Calculated properties

| Formula | System | Method | Remark | Result |
|---|---|---|---|---|
| P in place of Ge at the interface of NiGe(101) on Ge(111) | 1.79×10¹⁴ per cm² | HSE06 hybrid DFT | an idealized interface; the same calculation in r2SCAN failed its lab check | energy of the substitutional solute deep inside the Ge region, relative to the primary interface site 1.29 eV; ΔE (substituting for Ge in Ge atomic layer 3, relative to the main interface site) 0.93 eV; ΔE vs. main interface site (Ge site, NiGe atomic layer 1) 0.00 eV; relative energy (Ge site in bulk-like NiGe vs. main interface site) 0.23 eV |
| ruthenium(0001) coating on niobium pentoxide (111) (B-type pentoxide structure) | - | r2SCAN+rVV10 | this method failed a lab check: a work of adhesion's change between two substrates | work of separation 1.62 J m-2; work of adhesion (lesser of the work of separation and twice the metal surface energy) 1.62 J m-2; equilibrium contact angle 120 deg |
| orthorhombic vanadium monoboride (001)/sillenite bismuth silicon oxide (110) stack | - | r2SCAN+rVV10 | - | minimum distance across the interface d_min 1.41 Å; interface dipole (ID) 0.63 eV |
| monolayer WSSe (Se side down) on a palladium ditelluride electrode | - | r2SCAN+rVV10 | - | unrelaxed separation energy per unit area 0.284 J m-2; out-of-plane spacing between the 2D layer and the electrode 3.544 Å; work function Φ of the contact 4.798 eV; vacuum level shift on adding the 2D layer 0.578 eV |